Computed values

(010) PbN3Br surface (#62), 8.4 Å thick layer by DFT-PBEsol => ionization energy 6.08 eV
MgZn2Te3 (#119), neutral Te vacancy defect (next to 4 Zn), periodic cell with 30 atoms by hybrid DFT (HSE06) => calculated widest gap near the Fermi level 2.390 eV, calculated gap between filled and empty levels 2.390 eV
Sr2Rh4CuSb3 (#115), neutral Kr interstitial, periodic cell with 30 atoms by DFT-PBEsol (remark: doubtful: it relaxed to a cell whose proportions differ from the given one's by over 8%) => density of states within about 0.4 eV of the Fermi level 0.600 states/eV per atom
(10-10) NiCuSb2 surface (#164), 14.0 Å thick layer by DFT-PBEsol => surface energy 0.84 J/m²
In4ClI3 (Cmmm), Zn substituting for In (next to 1 Cl and 5 I), 1 in 16 by DFT (r2SCAN) => net spin moment of the cell 1 μB, largest spin moment on one atom 0.389 μB
Ta4Rh5, slab cut parallel to the (100) plane, approximately 8 Å thick, {110} in cubic notation by hybrid DFT (HSE06) => calculated band gap 0.00 eV
SrCaAg2 (P4/mmm), Y substituting for Sr, 1 in 8 by v2-sregTM => density of states within about 0.4 eV of the Fermi level 0.688 states/eV per atom
NbVCu2Ge4 (#99), neutral H interstitial, 32-atom cell, μ_i = μ_i(pure element) by TM (remark: doubtful: it includes the strain energy of another functional's geometry) => formation energy 0.72 eV
La2PdSi3 (#69), substitutional Ca impurity at the La site (next to 4 Pd and 8 Si), 1 out of 8 by hybrid DFT (HSE06) => density of states within about 0.4 eV of the Fermi level 0.346 states/eV per atom
BaMg4Ge3 (#123), neutral Ge vacancy defect (8-fold site), periodic cell with 32 atoms by r2SCAN+SOC => density of states within about 0.4 eV of the Fermi level 0.216 states/eV per atom
(101) Ni2AuIn2 surface (#127), 12.0 Å thick layer by DFT-PBEsol => work function 4.42 eV
PdCu4Sb (#216), neutral N interstitial, 24-atom cell, μ_i = μ_i(pure element) by SevenNet-0 (machine-learned potential) => formation energy 1.37 eV
Ta4W3Ir (Pmmm) by PET-MAD-S 1.6 (machine-learned potential) => bulk modulus 197 GPa
Cs2K2CdAs2 (#166) by DFT-PBEsol => volume 42.1 Å³ per atom
(100) RbCuCl3 surface (#139), 13.6 Å thick layer by HISS (remark: doubtful: it includes the strain energy of another functional's geometry) => surface energy 0.12 J/m²
ordered YNiAl0.5Ga1.5 (#8) by DFT-PBEsol => formation energy -0.69 eV per atom
TiPt6Sn (P4/mmm), In substituting for Sn, 1 in 4 by DFT (r2SCAN) => substitution energy -0.57 eV
NaSmSe2 (#166) by DFT (r2SCAN) (remark: doubtful: it includes the strain energy of another functional's geometry) => formation energy -1.83 eV per atom
Ag2Al6As3PTe4 (#42) by DFT-PBEsol => volume 25.8 Å³ per atom
Co3Pd (#221) by EAM (force field) (remark: without LO-TO splitting) => highest zone-center phonon 277 cm⁻¹
Y6In2O (#225), neutral Y vacancy defect, 36-atom cell, μ_i = μ_i(pure element) by DFT (r2SCAN) (remark: doubtful) => formation energy 1.10 eV
Na3AuO2 (P42/mnm), (100) surface, 9.7 Å film by hybrid DFT (HSE06) => electron affinity 1.78 eV
CdHg3Se3S (R3m) by AM05 (remark: doubtful: it includes the strain energy of another functional's geometry) => energy of mixing from CdHg3Se4 and CdHg3S4 in the P-43m structure 3.910 meV/atom
HgIn2PbCl4 (C2/m) by DFT-PBEsol => formation energy -0.82 eV per atom